First-principles data

crystal  system  theory  remark  result
SiMe3F adsorbed on bare monoclinic HfO2(-111)  coverage 0.76 per nm², intact  r2SCAN+rVV10  not checked against measurements; at best metastable, as a reacted form is lower in r2SCAN+rVV10  adsorption energy (negative if bound) -1.11 eV
HCOOH adsorbed on Ru(0001) precovered with 5.9 O per nm²  1.02 nm² cell  RPBE//rev-vdW-DF2  the same calculation in rev-vdW-DF2 missed its lab check on clean surfaces  adsorption energy (negative if bound) -0.26 eV; change in adsorption energy from the clean surface (positive if weaker) -0.07 eV
H2O* on Cl-precovered Mo(110), 8.9 Cl nm⁻²  lateral cell area: 1.12 nm²  RPBE//rev-vdW-DF2  the same calculation in rev-vdW-DF2 missed its lab check on clean surfaces  adsorption energy (negative if bound) 0.08 eV
SiH3CH3(ads) on the mixed Mo–Si termination of tetragonal MoSi2(110)  -  RPBE//rev-vdW-DF2  the same calculation in rev-vdW-DF2 missed its lab check  adsorption energy (negative if bound) -0.53 eV; formation energy (against CH4(g), SiH4(g) and H2(g)) -0.21 eV